First-principles data

When Co2AlSi2 (P3m1) is calculated with r2SCAN, the density is 5.55 g/cm³, the cohesive energy is 4.96 eV/atom and the states at Fermi level is 0.268 per eV per atom. We ran r2SCAN+rVV10 on RbSnAs (P63mc, #186) and found that its volume is 33.0 Å³ per atom. Experiment gives NaHS (R-3m) a density of 1.79 g/cm³ (given as specific gravity). When NaHS (R3m) is calculated with r2SCAN, the density is 1.83 g/cm³ and the cohesive energy is 2.93 eV/atom. We ran r2SCAN with spin-orbit coupling on TlCuS (P4/nmm, #129) and found that its spin splitting at the valence edge in r2SCAN is 0.000 meV, its Rashba coefficient of the valence edge in r2SCAN is 0.00 eV Å, its spin splitting at the conduction edge in r2SCAN is 0.000 meV, its Rashba coefficient of the conduction edge in r2SCAN is 0.00 eV Å and its valley splitting of the valence edge in r2SCAN is 0.000 meV.